{"formula": "Cu(111) (clean) vs. a-SiO2 (4.1 OH nm⁻²)", "case": "initial uptake of (cyclopentadienyl)tris(dimethylamido)hafnium after the inhibitor benzotriazole (100 Pa; a layer with a one-molecule gap in each cell wherever it stays), precursor partial pressure 10 Pa", "xc": "transition-state theory on rev-vdW-DF2//r2SCAN+rVV10 (no better than guessing on published processes)", "remark": "this method missed its lab check on sticking probabilities; first steps on ideal surfaces, not a film's selectivity; one patch of a glass that a learned potential made; the slab has a lower form; this approach missed its lab check on selectivity; uptake on Cu(111) is rough; uptake on SiO2 is rough", "log10 of the Cu(111)/SiO2 uptake rate ratio at 150 °C": -25.4, "log10 of the Cu(111)/SiO2 uptake rate ratio at 250 °C": -20.1, "log10 of the Cu(111)/SiO2 uptake rate ratio at 350 °C": -16.5}